Within HSE06, a carbon-for-hafnium substitution in ordered Hf0.5Zr0.5O2 [No. 2] (ordered alloy, elemental reference states for all atomic chemical potentials) (remark: a hybrid suits this metal reservoir poorly; not checked against measurements) is found to have a defect formation energy E^f for a mid-gap Fermi level of 8.88 eV, a stable charge state q at midgap EF of 0.00 e, a formation energy (charge 0, Fermi level at VBM) of 8.88 eV, a formation energy (charge -1, Fermi level at VBM) of 13.60 eV and a formation energy (charge -2, Fermi level at VBM) of 18.34 eV.
Within r²SCAN+rVV10, Pca2₁ HfO2 with 3.12% Ce on the cation sites (zero external stress, one Hf31CeO64 SQS supercell, one domain, index 1 for the long axis and 3 for the polar axis, pointing along P relative to fluorite) (remark: not checked against measurements) is found to have a piezoelectric coefficient d33 of -2.3 pm/V, a piezoelectric coefficient d31 of -2.4 pm/V, a piezoelectric coefficient d32 of -1.8 pm/V, a piezoelectric coefficient d15 of -2.2 pm/V, a piezoelectric coefficient d24 of 6.6 pm/V and a clamped-film piezoelectric coefficient d33,f along c of -3.64 pm/V.
Within r²SCAN on r²SCAN+rVV10 geometries, an N atom (in FN; bonded to F, and to 3 Cu of the surface) of reacted NF3 (split into FN (on Cu) and 2 × F (on Cu)) on bare Cu(111) (coverage 1.14 per nm²) (remark: other products may be lower) is found to have a Q_Bader of N (ground state) of -0.45 e, a Bader charge on core-ionised N, counting the hole's positive charge of -0.55 e and a screening electrons gained by the adsorbate with the core hole (Bader count, which overstates charge transfer) of 0.97.
Within r²SCAN+rVV10, a Cl atom (in Cl3H3HfO4Ta; bonded to Hf; accepting an H bond from O; one of 3 alike) of the adsorbed product of the step Ta-O-H* + HfCl4 → Ta-O-HfCl3* + HCl (earlier: TaCl5 binds at O-H and loses Cl as HCl, then H2O replaces the grafted group's Cl with OH, releasing HCl (four times)) on (101) surface of α-cristobalite SiO2 with a single-silanol density of 4.9 nm⁻² (surface coverage 0.61 nm⁻²) (remark: the product may have lower forms) is found to have an internuclear distance of the chlorine-hafnium bond of 2.38 Å, a H-to-acceptor distance in the hydrogen bond received from oxygen of 2.51 Å and a z − z(top heavy atom of the adsorbate-free surface) of 0.9 Å.
cyclo[CH2CH2CH2CH2CH2CH] adsorbed on Mo/Si-terminated tetragonal MoSi2(110) was studied in r²SCAN+rVV10//rev-vdW-DF2 (remark: the same calculation in rev-vdW-DF2 missed its lab check), where its formation energy referenced to gas-phase CH4 and H2 equals 4.39 eV.
Within rev-vdW-DF2, the band of the bend of GeH bonded to three Si (2 modes per cell) at the reacting site before the step I* + H* → HI(g) (at facing atoms of two dimer rows (Si-I and Ge-H)) on otherwise H-terminated Si(001)-2×1 (in-plane cell area of 2.4 nm²) is found to have an ω_harm (intensity-weighted mean) of 539 cm⁻¹.
the transition state in the aqueous oxidation of the Ge-Ge bond of GeH2(GeH3)-GeH3 (a cluster model of germanium) by H2O2 with H3O⁺ (3 further explicit waters, etchant at 1 mol/L, its parts already together, one-step oxidation; at this point: 2 Ge-O bonds form, Ge-Ge breaks, O-O breaks and H transfer) was studied in B3LYP-D4/C-PCM, where its distance between the central Ge and the leaving Ge equals 2.567 Å, its unsigned wavenumber of the imaginary mode equals 559 cm⁻¹, its internuclear distance of the nascent Ge–O bond equals 2.484 Å and its angle between the incoming and leaving groups at the reaction center equals 59 degrees.
Within PBEsol on r²SCAN geometries, an extra Zn atom in hydrogenated amorphous carbon (a-C:H) with 36% H (Fermi level at mid-gap) (remark: not checked against measurements; the glass is a bond-switching model; no lower charge was tried) is found to have a lowest-energy charge state of 0.00 e.
the gas-phase reaction HN(CH3)2 + cyclo[CH2SiH2CH2SiH2] → CH3N(CH3)SiH2CH2SiH2CH3 (second reactant: a molecular model of a carbosilane ring of two Si; surface modeled: a low-k organosilicate) was studied in ωB97X-D3(BJ), where its entropy of activation at 298 K and 1 bar (singlet pathway, from separated reactants) equals -169.7 J/(mol K) and its zero-point energy of the singlet transition state relative to the separated reactants equals 1.7 kJ/mol.
Within PBEsol (partly with r²SCAN force constants) + T-matrix and Boltzmann transport, a cobalt substitutional in C [No. 227] (defect charge +1, concentration 1e20 cm⁻³, carrier-phonon scattering not included) (remark: the same calculation in r2SCAN missed its lab check on dopants that give free carriers; from a small supercell, whose images affect the defect strongly) is found to have a mode-averaged phonon-defect scattering rate at ν = 4 THz of 1.5 ns⁻¹, a mode-averaged phonon-defect scattering rate at ν = 6 THz of 27 ns⁻¹, a mode-averaged phonon-defect scattering rate at ν = 8 THz of 670 ns⁻¹, a mode-averaged phonon-defect scattering rate at ν = 12 THz of 55 ns⁻¹, a mode-averaged phonon-defect scattering rate at ν = 16 THz of 98 ns⁻¹ and a mode-averaged phonon-defect scattering rate at ν = 24 THz of 100 ns⁻¹.
gaseous NbF4 (name: niobium tetrafluoride) was studied in binary-encounter-Bethe (BEB) theory on Hartree-Fock orbitals with an ωB97M-V threshold (remark: not checked against measurements; Hartree-Fock's electronic state may differ from DFT's), where its peak electron-impact TICS equals 7.20 Å² and its electron energy at the ionization cross section maximum equals 120 eV.
a substrate-free film with 6 layers of cations cut parallel to (001) from a theta-phase Al2O3 crystal (C2/m) (indexed on a 11.8 × 2.9 × 5.6 Å cell, 2×1 cell, with 1 × (O replaced by 2 F) on each face per 34 Å² cell) was studied in one-shot HSE06 on r²SCAN+rVV10 orbitals and geometries (remark: not checked against measurements; the k-mesh can miss a band edge), where its ionisation energy I (mean of top and bottom faces) equals 8.16 eV, its EA (average of both surfaces) equals 3.17 eV and its computed band-gap energy (counting any surface states) equals 4.99 eV.